DFT results

In6Ga2PNAs6 (P1) by PET-MAD-S 1.6 (machine-learned potential) => volume per atom 25 Å^3/atom
CaPb$_{3}$Ge$_{2}$O$_{8}$ (C2) by PBEsol0 => volume per atom 15 Å^3/atom